Calculated properties

HSE predicts that a vanadium interstitial in pucherite (bismuth vanadate) (remark: further charges may be stable) has a (5+/4+) CTL above the VBM of 1.07 eV, a (5+/4+) CTL below the CBM of 2.66 eV, a (4+/3+) CTL above the VBM of 1.83 eV, a (4+/3+) CTL below the CBM of 1.90 eV, a (3+/+) CTL above the VBM of 2.56 eV and a (3+/+) CTL below the CBM of 1.17 eV.
r²SCAN with HSE06 band edges gives interstitial H in BaNb2O4 in Pbcm a (0/−) CTL above the VBM of 0.04 eV and a (0/−) CTL below the CBM of 1.42 eV.